First-principles data

Crystal  Case  Theory  Remark  Free energy of reaction (each gas at 1 bar, 25 °C) [eV]  Free energy of reaction (each gas at 1 bar, 400 °C) [eV]  Free energy of reaction (each gas at 1 bar, 900 °C) [eV]
GeSe₂ in the amorphous state  reaction Se-Se + H2S → Se-SH + H-Se of one molecule with one Se-Se bond, at one 2.36 Å bond picked as typical, with the attacked Se bonded to 1 Ge and 1 Se, and the leaving Se to 1 Se and 1 Ge at an angle of 101° to the bond  r²SCAN+rVV10  this method missed its lab check on reaction energies; a learned potential made the glass  0.74  1.32  2.05